First-principles data

* H-terminated Si0.5Ge0.5(100)-(2×1) with one H per dimer atom, etch step (*Ge)SiH3 + *Ge-H → *Ge + *Ge + SiH4(g) (SiH4 leaving, with a neighbour's H; once the site has reacted with 2 H2), scission of the 2.39 Å bond at the Si with starting bonds Si-H 1.48, 1.48, 1.49 Å and Si-Ge 2.39 Å, in-plane cell area 1.22 nm²: r2SCAN+rVV10 (remark: may include the relief of strain in an etched pit; one random arrangement of the alloy) change in the cell's outward dipole (after the step, with any gaseous product gone, from the surface before the step) -0.02 e Å
* (101) surface of α-cristobalite SiO2 with a single-silanol density of 4.9 nm⁻², etch step (*O)SiF2(CH3) + HF(g) + NH3(g) → *OH + NH3(g) + SiF3(CH3)(g) (HF breaking the last Si-O back bond, with NH3 as the proton's relay), 1.63 nm² slab model: r2SCAN+rVV10 change in the cell's outward dipole (after the step, with any gaseous product gone, from the surface before the step) -0.03 e Å